DFT results

Compound; Symmetry; Case; Functional; Remark; Result
wurtzite GaN with Mg on 4.17% of the cation sites and Si on 4.17% of the cation sites; -; stress-free, one quasi-random Ga44Mg2Si2N48 cell; LDA; not checked against measurements; "clamped static relative permittivity perpendicular to the c axis 9.69; low-frequency dielectric constant for E ∥ c, clamped cell 10.66"
a-InGaZnO₄ obtained at a quenching rate of 3 K ps⁻¹; -; "Ga atom (bonded to 4 O; to 5 O without the defect; 2.44 Å from the defect) at an O vacancy (charge +2; the missing O was bonded to 1 In and 2 Ga; nearest metals Ga at 2.4 Å, Zn at 2.7 Å, Ga at 2.7 Å, In at 2.8 Å and Zn at 2.8 Å)"; r²SCAN; "such values missed their lab check; a learned potential made the glass; the sign means little, as η is near 1"; "⁷¹Ga C_Q -14.0 MHz; EFG asymmetry parameter η 0.94"
Al₄Ca; I4/mmm, tetragonal; 0.2 at.% excess Al; PBEsol + transition-state theory with r²SCAN vibrations; "the same calculation in r2SCAN missed its lab check on diffusion in compounds; a lower path may exist"; "activation energy for net-transport (non-tracer) diffusion of Ca in the basal plane at 300 °C 2.01 eV; base-10 logarithm of the in-plane (basal) diffusion coefficient of Ca for net transport rather than tracer motion, in cm²/s, at 100 °C -34.7; base-10 logarithm of the in-plane (basal) diffusion coefficient of Ca for net transport rather than tracer motion, in cm²/s, at 300 °C -25.2; base-10 logarithm of the in-plane (basal) diffusion coefficient of Ca for net transport rather than tracer motion, in cm²/s, at 400 °C -22.6"
titanium monosilicide; Pnma, orthorhombic; complex of one Ti atom on an Si site and one Si vacancy; PBEsol + transition-state theory with r²SCAN vibrations; "the same calculation in r2SCAN missed its lab check on diffusion in compounds; a lower path may exist"; log10(D_defect,a / cm² s⁻¹) at 300 °C -27.0
VSi2; P6222; 0.2 at.% excess V; RPBE + transition-state theory with r²SCAN vibrations; "the same calculation in r2SCAN missed its lab check on diffusion in compounds; leaves out a mechanism that could be faster; a lower path may exist"; "Ea of Si net-transport diffusivity (not tracer) at 300 °C, ∥ c 1.97 eV; log10 of the mass-transport (non-tracer) diffusion coefficient of Si along the c axis in cm²/s at 100 °C -28.9; log10 of the mass-transport (non-tracer) diffusion coefficient of Si along the c axis in cm²/s at 300 °C -19.6; log10 of the mass-transport (non-tracer) diffusion coefficient of Si along the c axis in cm²/s at 400 °C -17.0"
Sn(NMe2)4 adsorbed on α-cristobalite SiO2(101) with 2.4 OSiMe3 and 2.4 OH per nm²; -; coverage 0.61 per nm², intact; ωB97M-V//r²SCAN+rVV10; "not checked against measurements; one of several forms of this termination; at best metastable, as a reacted form is lower in r2SCAN+rVV10"; energy of adsorption, negative when adsorption is favorable -0.97 eV
tetragonal ZrO₂:Ga,Ta (P42/nmc, 6.25% Ga and 6.25% Ta relative to all cations); -; stress-free, one quasi-random Zr28Ga2Ta2O64 cell; r²SCAN+rVV10; not checked against measurements; "smallest pseudocubic lattice constant 5.060 Å; pseudocubic lattice parameter bpc, with apc ≤ bpc ≤ cpc 5.066 Å; longest cell edge in the pseudocubic setting 5.230 Å"
SrHfO₃ (perovskite, 8 f.u.) with Ga-for-Hf substitution (×1) and interstitial H (×1); -; lowest arrangement found, stress-free, space group P1; r²SCAN+rVV10; not checked against measurements; "average distance from Sr to its bonded neighbors 2.688 Å; length of the shortest bond to any strontium atom 2.482 Å; effective number of neighbours coordinating strontium 8.4; maximum atomic displacement of Sr relative to its ideal position 0.26 Å; average distance from Hf to its bonded neighbors 2.074 Å; length of the shortest bond to any hafnium atom 1.987 Å"
reaction Al(N(CH3)2)2(Me-amd)* → Al(N(CH3)2)2* + Me-amd* on Al-terminated θ-CuAl2(001); -; Me-amd: N,N'-dimethylacetamidinate; r²SCAN+rVV10//rev-vdW-DF2; the same calculation in rev-vdW-DF2 missed its lab check; "activation energy from the adsorbed reactant 0.92 eV; apparent activation energy relative to the gas-phase reactant -1.96 eV"
clean Mo(110); -; "O atom (in MoO2; bonded to Mo, and to 3 Mo of the surface) of the adsorbed product of the step MoO2Cl* → MoO2* + Cl* (earlier: MoO2Cl2 dissociates at its bond to Cl), coverage 0.89 per nm²"; RPBE ΔSCF on r²SCAN+rVV10 geometries; "not checked against measurements; the product may have lower forms"; O 1s core-level shift (CLS) from O bound to Mo in gas-phase MoO₂Cl₂ after conversion to the vacuum scale by adding the adsorbate-free surface's work function -2.89 eV
BuSH adsorbed on bare W(110); -; coverage 0.88 per nm², reacted: split into C4H9S (on W) and H (on W), 1 S-H bond opened; rev-vdW-DF2; "the same calculation in r2SCAN+rVV10 missed its lab check; other products may be lower"; reactive adsorption energy from the gas (negative if exothermic) -3.43 eV
solid C7H12Cl3N3Si (SMILES Cl[Si-]1(Cl)(Cl)N2CCC[N+]3=C2N1CCC3); -; molecular crystal, space group P21/c, 4 formula units per primitive cell; r²SCAN-D4//rev-vdW-DF2; the same calculation in rev-vdW-DF2 missed its lab check on differences between like compounds; "static-lattice sublimation energy 124.4 kJ/mol; enthalpy of sublimation at 298 K, estimated as the static sublimation energy minus 2RT 119.5 kJ/mol; static sublimation energy (D4 dispersion term only) 59.3 kJ/mol"